- V<sub>2</sub>OsC [P6<sub>3</sub>/mmc]: r²SCAN density 11.12 g/cm³, energy above competing phases 25 meV/atom, cohesive energy 6.74 eV/atom, states at Fermi level 0.55 per eV per atom
- CaMg<sub>2</sub>Bi<sub>2</sub> [P3m1]: r²SCAN density 5.52 g/cm³, cohesive energy 2.49 eV/atom; vs measured: CaMg2Bi2 (Al2CaSi2 type, P-3m1): density = 5.8 g/cm³ (direct density measurement)
- A-site-ordered perovskite Cu3Fe4O12Sm: r²SCAN density 6.45 g/cm³, energy above competing phases -4 meV/atom, states at Fermi level 0.17 per eV per atom
- Bi<sub>8</sub>ScIr<sub>7</sub>O<sub>32</sub> [P1]: r2SCANh density 9.75 g/cm³, energy above competing phases 51 meV/atom
- LiEu<sub>2</sub>Zn [P4/mmm]: r2SCAN+rVV10 density 5.56 g/cm³, energy above competing phases 22 meV/atom, cohesive energy 2.15 eV/atom, states at Fermi level 0.90 per eV per atom
- ScIn<sub>3</sub>S<sub>6</sub> [R3]: r2SCAN+rVV10 density 4.43 g/cm³, energy above competing phases 29 meV/atom, cohesive energy 4.17 eV/atom
- Zn<sub>4</sub>P<sub>6</sub>ON<sub>12</sub> [I-43m]: r2SCAN+rVV10 density 4.09 g/cm³, energy above competing phases -8 meV/atom, cohesive energy 4.58 eV/atom
- BaCu<sub>2</sub>SnS<sub>4</sub> (copper barium tin sulfide) [P3<sub>1</sub>21]: r2SCAN+rVV10 density 4.66 g/cm³, energy above competing phases -9 meV/atom, cohesive energy 4.26 eV/atom; vs measured: BaCu2SnS4 (trigonal, P31): density = 4.574 g/cm³ (single crystal, calculated from X-ray cell)
- Ba<sub>2</sub>YGaTe<sub>5</sub> [Cmc2<sub>1</sub>]: r2SCAN+rVV10 density 5.58 g/cm³, energy above competing phases 0 meV/atom, cohesive energy 4.26 eV/atom
- Ba<sub>2</sub>O [R-3m]: r2SCAN+rVV10 density 4.96 g/cm³, energy above competing phases 138 meV/atom, cohesive energy 4.18 eV/atom, states at Fermi level 0.64 per eV per atom
- Bi2OF4 [C2/c]: r2SCAN+rVV10 density 8.84 g/cm³, energy above competing phases -5 meV/atom, cohesive energy 4.01 eV/atom
- TcCo2Al4 [R-3m]: r²SCAN density 5.65 g/cm³, energy above competing phases 187 meV/atom, cohesive energy 4.64 eV/atom, states at Fermi level 0.45 per eV per atom